Calculated properties

| Compound | Space group | Method | Result |
|---|---|---|---|
| Sr2GaSbP | P21/m | r2SCAN+rVV10 | number of 4s electrons per gallium atom in filled states 1.2; occupied Ga 4s band center relative to the Fermi level -7.44 eV; number of 4p electrons per gallium atom in filled states 2.4; number of 5s electrons per antimony atom in filled states 1.6; occupied Sb 5s band center relative to the Fermi level -9.64 eV; number of 5p electrons per antimony atom in filled states 4.0 |
| Fe5Al3B2 | P4/mbm | DFT-r2SCAN | number of 3d electrons per iron atom in filled states 6.9; occupied Fe 3d band center relative to the Fermi level -2.66 eV; number of 3p electrons per aluminum atom in filled states 2.3; occupied Al 3p band center relative to the Fermi level -4.47 eV; number of 2p electrons per boron atom in filled states 2.7; occupied B 2p band center relative to the Fermi level -4.76 eV |
| SrAg2PuCl8 | P-1 | r2SCAN+U | number of 4d electrons per silver atom in filled states 9.9; occupied Ag 4d band center relative to the valence band maximum -1.74 eV; number of 6d electrons per plutonium atom in filled states 2.1; number of 5f electrons per plutonium atom in filled states 4.9; occupied Pu 5f band center relative to the valence band maximum -2.47 eV; number of 3p electrons per chlorine atom in filled states 5.5 |
| FrLiHgPo2 | Cmme | r2SCAN+rVV10 | number of 5d electrons per mercury atom in filled states 9.9; occupied Hg 5d band center relative to the valence band maximum -6.79 eV; number of 6p electrons per polonium atom in filled states 5.0; occupied Po 6p band center relative to the valence band maximum -1.16 eV |
| La5NiTe2 | Pbam | r2SCAN+rVV10 | number of 5d electrons per lanthanum atom in filled states 2.3; occupied La 5d band center relative to the Fermi level -1.76 eV; number of 4f electrons per lanthanum atom in filled states 0.2; occupied La 4f band center relative to the Fermi level -1.53 eV; number of 3d electrons per nickel atom in filled states 8.7; occupied Ni 3d band center relative to the Fermi level -2.32 eV |
| (NH4)2AlB5O10·4H2O | C2221 | DFT-r2SCAN | number of 2p electrons per boron atom in filled states 1.1; occupied B 2p band center relative to the valence band maximum -4.47 eV; number of 2p electrons per oxygen atom in filled states 5.0; occupied O 2p band center relative to the valence band maximum -2.73 eV |
| Zr3Rh2PdZnAl2 | Amm2 | DFT-r2SCAN | number of 3d electrons per zinc atom in filled states 9.9; occupied Zn 3d band center relative to the Fermi level -7.20 eV; number of 3p electrons per aluminum atom in filled states 2.3; occupied Al 3p band center relative to the Fermi level -2.87 eV |
| ordered Hf0.5Zr0.5NiSn | Pm | DFT-r2SCAN | number of 5s electrons per tin atom in filled states 1.3; occupied Sn 5s band center relative to the valence band maximum -7.73 eV; number of 5p electrons per tin atom in filled states 3.1; occupied Sn 5p band center relative to the valence band maximum -2.56 eV |
| SrCaZn | I4mm | DFT-r2SCAN | number of 3d electrons per zinc atom in filled states 10; occupied Zn 3d band center relative to the Fermi level -7.14 eV |
| ordered NbTe1.5S0.5 | P3m1 | r2SCAN+rVV10 | number of 4d electrons per niobium atom in filled states 4.2; occupied Nb 4d band center relative to the Fermi level -2.54 eV; number of 5s electrons per tellurium atom in filled states 1.8; occupied Te 5s band center relative to the Fermi level -11.10 eV; number of 5p electrons per tellurium atom in filled states 4.1; occupied Te 5p band center relative to the Fermi level -2.72 eV |
| Mg3Ga2 | Immm | DFT-r2SCAN | number of 4s electrons per gallium atom in filled states 1.5; occupied Ga 4s band center relative to the Fermi level -6.42 eV; number of 4p electrons per gallium atom in filled states 3.3; occupied Ga 4p band center relative to the Fermi level -2.81 eV |
| KIrIn3 | Pm-3m | DFT-r2SCAN | number of 5p electrons per indium atom in filled states 1.9; occupied In 5p band center relative to the Fermi level -3.22 eV |
| Ca2NiRhGa | Imm2 | DFT-r2SCAN | number of 4p electrons per gallium atom in filled states 2.6; occupied Ga 4p band center relative to the Fermi level -2.74 eV |
| In2Ga2Sn | C2/m | DFT-r2SCAN | number of 5s electrons per indium atom in filled states 1.3; occupied In 5s band center relative to the Fermi level -4.49 eV; number of 5p electrons per indium atom in filled states 1.5; occupied In 5p band center relative to the Fermi level -3.94 eV; number of 4s electrons per gallium atom in filled states 1.2; occupied Ga 4s band center relative to the Fermi level -5.95 eV |
| Rb3Y2AcSe6 | C2/m | r2SCAN+rVV10 | number of 4p electrons per rubidium atom in filled states 6.0; occupied Rb 4p band center relative to the valence band maximum -10.28 eV; number of 4d electrons per yttrium atom in filled states 1.7; number of 6d electrons per actinium atom in filled states 1.8; number of 5f electrons per actinium atom in filled states 0.5; occupied Ac 5f band center relative to the valence band maximum -2.27 eV |
| K3AcNb2O8 | P-3m1 | DFT-r2SCAN | number of 4d electrons per niobium atom in filled states 2.7; occupied Nb 4d band center relative to the valence band maximum -2.43 eV; number of 2p electrons per oxygen atom in filled states 4.9; occupied O 2p band center relative to the valence band maximum -1.28 eV |
| SrAl2Sb2O7 | R32 | DFT-r2SCAN | number of 3p electrons per aluminum atom in filled states 0.7; occupied Al 3p band center relative to the valence band maximum -3.51 eV; number of 5s electrons per antimony atom in filled states 1.4; occupied Sb 5s band center relative to the valence band maximum -5.75 eV; number of 5p electrons per antimony atom in filled states 1.6; occupied Sb 5p band center relative to the valence band maximum -3.14 eV |
| BaNdCo2O5 | P4/mmm | r2SCAN+U | number of 5p electrons per barium atom in filled states 5.9; occupied Ba 5p band center relative to the Fermi level -11.24 eV; number of 5d electrons per neodymium atom in filled states 1.3; occupied Nd 5d band center relative to the Fermi level -3.40 eV; number of 3d electrons per cobalt atom in filled states 7.1; occupied Co 3d band center relative to the Fermi level -3.27 eV |
| C7H11N3O2S | P-1 | r2SCAN+rVV10 | number of 2p electrons per nitrogen atom in filled states 3.5; occupied N 2p band center relative to the valence band maximum -5.38 eV; number of 3p electrons per sulfur atom in filled states 3.8; occupied S 3p band center relative to the valence band maximum -3.12 eV |
| Co2RhCl8 | C2/m | r2SCAN+U+rVV10 | number of 3d electrons per cobalt atom in filled states 7.2; occupied Co 3d band center relative to the Fermi level -3.16 eV; number of 4d electrons per rhodium atom in filled states 7.4; occupied Rh 4d band center relative to the Fermi level -2.98 eV; number of 3p electrons per chlorine atom in filled states 5.4; occupied Cl 3p band center relative to the Fermi level -2.52 eV |
| BaCaCuSi3 | Fmmm | DFT-r2SCAN | number of 5p electrons per barium atom in filled states 6.0; occupied Ba 5p band center relative to the Fermi level -13.47 eV; number of 3d electrons per copper atom in filled states 9.8; occupied Cu 3d band center relative to the Fermi level -3.37 eV; number of 3p electrons per silicon atom in filled states 3.5; occupied Si 3p band center relative to the Fermi level -2.92 eV |
| Y4PdZn2Al | R-3m | DFT-r2SCAN | number of 4d electrons per yttrium atom in filled states 2.3; occupied Y 4d band center relative to the Fermi level -1.98 eV; number of 4d electrons per palladium atom in filled states 9.3; occupied Pd 4d band center relative to the Fermi level -3.40 eV; number of 3d electrons per zinc atom in filled states 9.9; occupied Zn 3d band center relative to the Fermi level -7.33 eV |
| La2Y4Sn3O2 | I4/mmm | DFT-r2SCAN | number of 5s electrons per tin atom in filled states 1.3; occupied Sn 5s band center relative to the Fermi level -7.44 eV; number of 5p electrons per tin atom in filled states 3.2; occupied Sn 5p band center relative to the Fermi level -1.96 eV; number of 2p electrons per oxygen atom in filled states 4.9; occupied O 2p band center relative to the Fermi level -5.47 eV |
| AgVTeO6 | P-31c | DFT-r2SCAN | number of 4d electrons per silver atom in filled states 9.8; occupied Ag 4d band center relative to the valence band maximum -1.45 eV; number of 3d electrons per vanadium atom in filled states 2.8; occupied V 3d band center relative to the valence band maximum -4.65 eV; number of 5s electrons per tellurium atom in filled states 0.7; occupied Te 5s band center relative to the valence band maximum -10.56 eV |
| LiAg3Mn2O6 | C2/m | r2SCAN+U | number of 4d electrons per silver atom in filled states 9.7; occupied Ag 4d band center relative to the valence band maximum -3.32 eV; number of 3d electrons per manganese atom in filled states 4.8; occupied Mn 3d band center relative to the valence band maximum -4.20 eV; number of 2p electrons per oxygen atom in filled states 5.0; occupied O 2p band center relative to the valence band maximum -3.32 eV |
| C9H9ClO3 | P21 | r2SCAN+rVV10 | number of 3p electrons per chlorine atom in filled states 5.1; occupied Cl 3p band center relative to the valence band maximum -3.48 eV |
| LuCoO3 perovskite | - | r2SCAN+U | number of 5d electrons per lutetium atom in filled states 1.2; occupied Lu 5d band center relative to the valence band maximum -3.34 eV; number of 4f electrons per lutetium atom in filled states 14; occupied Lu 4f band center relative to the valence band maximum -1.80 eV; number of 3d electrons per cobalt atom in filled states 7.2; occupied Co 3d band center relative to the valence band maximum -2.22 eV |
| CaPbTi2O6 | Amm2 | DFT-r2SCAN | number of 6s electrons per lead atom in filled states 1.8; occupied Pb 6s band center relative to the valence band maximum -5.19 eV; number of 6p electrons per lead atom in filled states 0.9; occupied Pb 6p band center relative to the valence band maximum -3.18 eV; number of 3d electrons per titanium atom in filled states 2.0; occupied Ti 3d band center relative to the valence band maximum -3.26 eV |
| Y3Mg3Zn8 | Immm | DFT-r2SCAN | number of 4d electrons per yttrium atom in filled states 2.8; occupied Y 4d band center relative to the Fermi level -1.80 eV; number of 3d electrons per zinc atom in filled states 10; occupied Zn 3d band center relative to the Fermi level -7.37 eV |
| Y3Cu4Ge4 | Immm | DFT-r2SCAN | number of 4d electrons per yttrium atom in filled states 2.1; occupied Y 4d band center relative to the Fermi level -2.45 eV; number of 3d electrons per copper atom in filled states 9.7; occupied Cu 3d band center relative to the Fermi level -3.45 eV; number of 4s electrons per germanium atom in filled states 1.4; occupied Ge 4s band center relative to the Fermi level -9.05 eV |
| double perovskite Ca2CoTeO6 | - | r2SCAN+U | number of 2p electrons per oxygen atom in filled states 5.2; occupied O 2p band center relative to the valence band maximum -2.78 eV |
| K2Ga4O7 | P-31m | DFT-r2SCAN | number of 3p electrons per potassium atom in filled states 5.9; occupied K 3p band center relative to the valence band maximum -12.03 eV; number of 4s electrons per gallium atom in filled states 0.5; occupied Ga 4s band center relative to the valence band maximum -5.15 eV; number of 4p electrons per gallium atom in filled states 0.8; occupied Ga 4p band center relative to the valence band maximum -2.95 eV |